Compound & Space group & Theory & Transport spin polarisation [%] \\
\hline
monoclinic Pu$_{2}$LiCl$_{8}$ & C2/m, no. 12 & r2SCAN+rVV10 & 100 \\
triclinic Pu$_{2}$KBr$_{8}$ & P-1, no. 2 & r2SCAN+U & 100 \\
monoclinic V$_{3}$MgRb$_{2}$F$_{12}$ & C2/m, no. 12 & r2SCAN+U & 100 \\
Na4PaNp3N8 & R-3m & DFT-r2SCAN & 100 \\
MnSb3(PO4)4 & Pm & r2SCAN+U & 82 \\
Na2Ni2USe4 & P-1 & DFT-r2SCAN & 100 \\
orthorhombic Pu$_{2}$PdCsS$_{4}$ & Cmcm, no. 63 & DFT-r2SCAN & 71 \\
orthorhombic U$_{2}$La$_{2}$Se$_{9}$ & Pmma, no. 51 & r2SCAN+rVV10 & -54 \\